With HSE06, we obtain for the (11-20) surface of MgCdZn3Te5 in R3m (6.6 Å film) a calculated E<sub>g</sub>^dir of 2.661 eV.
With HSE06, we obtain for AsSbSnZn(010) surface in Cc (t<sub>film</sub> = 12.9 Å) a calculated E<sub>g</sub>^dir of 1.092 eV.
With HSE06, we obtain for HgSSeZn in Pm a calculated E<sub>g</sub>^dir of 0.982 eV.
Calculations on a (100) film of Y2Ge3N4O3 (about 8 Å thick (on the ordered crystal's own axes), with As for the outermost N) with HSE03 yield a calculated E<sub>g</sub>^dir of 0.957 eV.
With HSE06+D3(BJ), we obtain for a sheet of TaWReS6 in Cm (3 layers) a calculated E<sub>g</sub>^dir of 1.794 eV.
Calculations on an ultrathin sheet of Ge<sub>2</sub>PtS<sub>2</sub>Te<sub>2</sub> in C2/m (1 monolayer) with r²SCAN yield a calculated E<sub>g</sub>^dir of 1.349 eV.
With HISS, we obtain for Hg2SSe in I-42d a calculated E<sub>g</sub>^dir of 0.410 eV.
Calculations on the (010) surface of HgSn3SbP in P21/m (4.0 Å film) with HSE06 yield a calculated E<sub>g</sub>^dir of 0.494 eV.
Calculations on a thin (100)-oriented layer of Al<sub>2</sub>BP<sub>3</sub> (thickness ≈ 7 Å, indices referred to the ordered cell, Sb substituted for the outermost P) with r²SCAN yield a calculated E<sub>g</sub>^dir of 0.393 eV.
With rev-vdW-DF2, we obtain for the (11-20) surface of RhAl3S6 in R-3 (12.0 Å film) a calculated E<sub>g</sub>^dir of 0.648 eV.
Calculations on Br<sub>2</sub>HTl in I4/mcm with TASK yield a calculated E<sub>g</sub>^dir of 4.540 eV.
Calculations on Ca<sub>4</sub>S<sub>5</sub>Sr(110) surface in C2/m (t<sub>film</sub> = 11.4 Å) with HSE06 yield a calculated E<sub>g</sub>^dir of 2.913 eV.
With optB88-vdW, we obtain for AsBiSe<sub>3</sub> in R3m a calculated E<sub>g</sub>^dir of 0.302 eV.
With HSE06, we obtain for AlAsGaSb(100) surface in Pmm2 (t<sub>film</sub> = 6.3 Å) a calculated E<sub>g</sub>^dir of 1.071 eV.
Calculations on Al<sub>2</sub>InN<sub>5</sub>Sc<sub>2</sub>(010) surface in Imm2 (t<sub>film</sub> = 8.8 Å) with HSE12 yield a calculated E<sub>g</sub>^dir of 3.136 eV.
Calculations on the (100) surface of CdHg2S3 in Imm2 (10.4 Å film) with HSE06 yield a calculated E<sub>g</sub>^dir of 1.661 eV.
With HSE06, we obtain for CuSSb in Pnma a calculated E<sub>g</sub>^dir of 0.695 eV.
Calculations on Cd<sub>5</sub>S<sub>3</sub>SeTe(010) surface in Imm2 (t<sub>film</sub> = 6.4 Å) with HISS yield a calculated E<sub>g</sub>^dir of 2.223 eV.
Calculations on ClIPb(100) surface in P4/nmm (t<sub>film</sub> = 7.1 Å) with HSE06 yield a calculated E<sub>g</sub>^dir of 3.445 eV.
Calculations on ilmenite-type O<sub>3</sub>SiZn(11-20) surface in R-3 (t<sub>film</sub> = 9.5 Å) with HSE06 yield a calculated E<sub>g</sub>^dir of 4.761 eV.
With r²SCAN, we obtain for BaLaNO(100) surface in Pca2<sub>1</sub> (t<sub>film</sub> = 7.4 Å) a calculated E<sub>g</sub>^dir of 0.994 eV.
Calculations on a sheet of HfZrSe3Te in C2/m (1 layer) with HSE06+D3 yield a calculated E<sub>g</sub>^dir of 0.650 eV.
Calculations on AsSbTe<sub>3</sub> in C2/m with HSE03 yield a calculated E<sub>g</sub>^dir of 0.496 eV.
Calculations on the (010) surface of La4N2SSe2 in C2/m (8.0 Å film) with HSE06 yield a calculated E<sub>g</sub>^dir of 1.605 eV.
With HSEsol, we obtain for Cd3Hg2S3Se2 in C2 a calculated E<sub>g</sub>^dir of 0.996 eV and an orientationally averaged effective hole mass (harmonic average) of 0.216 m0.
With HISS, we obtain for an ultrathin sheet of S<sub>2</sub>Se<sub>2</sub>SnZr in Pmn2<sub>1</sub> (1 monolayer) a calculated E<sub>g</sub>^dir of 1.849 eV.
With LDA+U, we obtain for MgCdZnS3 in Imm2 a calculated E<sub>g</sub>^dir of 1.809 eV.
With PBEsol, we obtain for the (110) surface of Sr2AuBi in Fm-3m (11.1 Å film) a calculated E<sub>g</sub>^dir of 0.426 eV.
With HSE06, we obtain for Lu<sub>2</sub>S<sub>2</sub>Te(010) surface in Immm (t<sub>film</sub> = 5.2 Å) a calculated E<sub>g</sub>^dir of 3.322 eV.
Calculations on CdHg<sub>2</sub>Te<sub>3</sub>(100) surface in I-4m2 (t<sub>film</sub> = 9.2 Å) with HLE17 yield a calculated E<sub>g</sub>^dir of 1.243 eV.
Calculations on an ultrathin sheet of Pt<sub>4</sub>S<sub>3</sub>Se<sub>5</sub> in Pm (2 monolayers) with HSE12s yield a calculated E<sub>g</sub>^dir of 1.496 eV.
Calculations on In<sub>5</sub>NP<sub>2</sub>Sb<sub>2</sub>(11-20) surface in R3m (t<sub>film</sub> = 6.3 Å) with r2SCAN+SOC (remark: doubtful: the cells may differ in a second way, such as a distortion that only some of them made, so their differences needn't come from the stated change) yield a calculated E<sub>g</sub>^dir of 0.850 eV.